{"formula": "diamond cubic Si", "case": "point defect Ruᵢ, charge +1, spin 1/2, about D2d symmetry, nucleus: Si with 4 Si at 2.36 Å, 6.11 Å from the atom with the most spin, mean of 8 alike", "xc": "HSE06 hybrid DFT", "net spin on the atom (in its Voronoi cell) [electrons]": 0.004, "net p spin on the atom (in its PAW sphere) [electrons]": 0.002}